DFT results

Mg3LuSc2N3O3 [C2/m] was studied in LDA, where its electron band mass equals 0.15 m₀.
Within PBEsol+D3, a sheet of BiSbSe₂Te [R3m] (1 monolayer) is found to have an electron band mass of 0.10 m₀.
Nb₃SBr₇ [P3m1] was studied in rVV10 (remark: doubtful), where its electron band mass equals 2.02 m₀.
NaSrBi [P6̄2m] was studied in sX-LDA, where its electron band mass equals 0.05 m₀.
ordered Cs₀.₄Na₀.₆Br [C2/m] was studied in PBEsol, where its electron band mass equals 0.34 m₀.
KBiSeTe [R3m] was studied in r²SCAN+D4, where its electron band mass equals 0.18 m₀.
Pb8Cd2TeS3Se6 [Pm] was studied in PBEsol, where its electron band mass equals 0.19 m₀.
Within r²SCAN, CsInBr₂ [C2/c] is found to have an electron band mass of 0.71 m₀.